Computed values

OH-terminated amorphous SiO₂ (4.1 OH nm⁻²), bis(ethylbenzene)molybdenum adsorbed on a full inhibitor layer of acetic acid (bound by AcOH + OH* → C2H3O2* + H2O; 3.4 per nm²), less one molecule per cell,, 1.45 nm² periodic slab, gas held at 10 Pa
functional: transition-state theory on rev-vdW-DF2//r2SCAN+rVV10
remark: not checked against measurements; a structure isn't fully relaxed; one patch of a glass that a learned potential made; the slab has a lower form; with estimated vibrations
log10 of the equilibrium fractional coverage by the intact molecule at 250 °C, ignoring reactions: -9.9